PBEsol run on β-gallium(III) oxide (space group C2/m), substitutional Mn impurity at the Ga site, octahedral Ga site, neutral, 4 unpaired electrons finished: interatomic separation r(Mn-O) for the 2 O atoms closest to Mn = 1.92 Å, Mn–O bond-stretching force constant (2 nearest O neighbours) = 7.4 eV/Å², 3rd shortest Mn–O interatomic distance = 1.97 Å, spring constant for stretching between manganese and the 3rd closest oxygen atom = 5.6 eV/Å², d(Mn–O) for the 4th nearest O atom = 2.01 Å, spring constant along the line from manganese to the 4th closest oxygen atom = 3.7 eV/Å²